First-principles data

[r2SCAN] SrRh2As2 in P21/c, (110) surface, 7.8 Å film: work function = 4.18 eV
[r2SCAN] orthorhombic Ta₂O₅ (tantala) in Cmmm, orthorhombic, neutral Au interstitial defect, 28-atom cell, μ_i = μ_i(pure element): formation energy = 3.58 eV
[HSE06] monoclinic Cd₃MgSSe₃ in Cm, monoclinic, (010) surface, 8.5 Å thick film: CBM depth below vacuum = 3.78 eV
[HSEsol+SOC] tetragonal TiHfSi in P4/nmm, tetragonal: calculated bandgap = 0.00 eV
[r2SCAN] tetragonal AlMn₂Si in P4/mmm, tetragonal: formation energy = -0.19 eV/atom
[r²SCAN+rVV10] enargite-type Cu₃SbS₄: near-Fermi-level density of states (DOS, window half-width ≈ 0.4 eV) = 0.206 states/eV per atom
[r2SCAN] monoclinic Al₄Pt₄NiCoTi₂ in Cm, monoclinic: V/N = 14.1 A^3/atom
[HSE06] WTa₂B₂, (100) film, thickness t ≈ 12 Å (ordered-cell indices), Nb substitution at the outermost Ta sites: work function = 4.05 eV